hcp Pd in P63/mmc by r2SCAN (remark: doubtful: the average over energy may be far from the value at the Fermi level itself, and can even change the other way) -> D(E) averaged from about 0.2 eV below to about 0.2 eV above E$_F$ 2.200 states/eV per atom
ordered Ta$_{0.5}$Nb$_{0.5}$MoSe$_4$, ultrathin sheet, uniaxial ΔL/L$_0$ = +0.75% along the in-plane direction orthogonal to a shortest lattice vector by GFN1-xTB (tight binding) (remark: doubtful: so small a gap may close between the k-points) -> theoretical E$_{gap}$ 0.02 eV
B2 AgZn by PET-MAD-S 1.6 (machine-learned potential) (remark: without LO-TO splitting) -> top zone-centre optical mode 153 cm^-1
rhombohedral GeTiO$_3$ in R$\bar{3}$ by HSE06 -> theoretical E$_{gap}$ 2.10 eV
SnSe, ultrathin sheet, biaxial strain ε$_∥$ = +4.8% by r2SCAN -> energy relative to the unstrained structure 25.30 meV per atom, average in-plane stress (tensile positive) 1.560 N/m
β-ZnP$_2$O$_6$, (001) in-plane biaxial strain of +2% by PBEsol -> theoretical E$_{gap}$ 4.76 eV
cubic Ti$_3$InN$_4$ in Pm$\bar{3}$m, keeping the Hf$_3$InN$_4$ lattice by MACE-MPA-0 (machine-learned potential) -> polycrystalline P-wave velocity 6.455 km s⁻¹, polycrystalline transverse sound velocity 3.693 km s⁻¹, θ$_D$ from the mean sound velocity 534.3 K
trigonal ordered Sc$_{0.625}$Al$_{0.375}$N in P3m1 by PET-MAD-S 1.6 (machine-learned potential) -> bulk elastic modulus 157 GPa
tetragonal GaAlO$_3$ in I4/mcm by r2SCAN -> hole effective mass (harmonic mean over directions) 1.447 m_0
monoclinic ordered W$_{0.5}$Mo$_{0.5}$SSe in Pm, uniaxially strained by +3% along [100] by PBE+D3(BJ) -> static k value 13.8
rhombohedral ordered Sc$_{0.4}$In$_{0.4}$Al$_{0.2}$N in R3m by MACE-MPA-0 (machine-learned potential) -> E$_f$ -0.85 eV/atom
tetragonal ordered CdSe$_{0.5}$S$_{0.5}$ in P$\bar{4}$m2 by HSE06@PBE -> theoretical E$_{gap}$ 1.51 eV